First-principles data

Calculations on La₃Ga₆SiGe₅ (#146) with PBEsol yield a volume of 22 Å³ per atom.
Calculations on a (1 0 0)-oriented SrO₃ surface (#41) (11.7 Å slab) with mBEEF yield a calculated band gap of 3.2 eV.
With r2SCAN, we obtain for Ba₂ZnAl (#160) a lattice constant a of 4.551 Å and a lattice constant c of 27.54 Å.
With HSE06, we obtain for Na₂Ge₃P₃ (#2) a calculated widest gap near the Fermi level of 1.762 eV and a calculated gap between filled and empty levels of 1.762 eV.
Calculations on a neutral missing indium atom (v_{In}) in Ag₉In₂Ga (#123) (cell size N_atoms = 24) with r2SCAN yield a density of states within about 0.4 eV of the Fermi level of 0.302 states/eV per atom.
With r2SCAN, we obtain for a (0 0 1)-oriented molybdenum disilicide surface (#62) (16.7 Å slab) a surface energy of 2.8 J/m².
Calculations on Sr4SiGeF16 (C2/m) with HSE06 yield an energy of formation of -3.6 eV per atom.
With r2SCAN, we obtain for Au substituting for Hg in K2HgSnSe4 (I-42m) (1 in 4) a lattice constant a of 8.094 Å, a lattice constant c of 7.069 Å, a mean distance from the doped site to its 4 nearest neighbours of 2.655 Å and a change in volume per atom of -0.406 %.
With r2SCAN, we obtain for a neutral missing strontium atom (v_{Sr}) (next to 4 As, 2 P and 8 Pd) in Sr₂Pd₃AsP₂ (#71) (cell size N_atoms = 32) a density of states within about 0.4 eV of the Fermi level of 0.414 states/eV per atom.
With HSE06, we obtain for a (1 0 0)-oriented YNiSiN surface (#129) (7.2 Å slab) a calculated band gap of 0.0 eV.
With HSE06, we obtain for a neutral Al vacancy (site 2 of 3) in InGaAl3N5 (Imm2) (50-atom cell) a calculated widest gap near the Fermi level of 1.223 eV, a calculated gap between filled and empty levels of 1.223 eV, a net spin moment of the cell of 3 μB and a largest spin moment on one atom of 0.564 μB.
Calculations on a (010) thin film of WSi₂C₃ (with a thickness of about 14 Å, orientation given in the ordered crystal's own axes) with HSE06 yield a work function of 5.3 eV.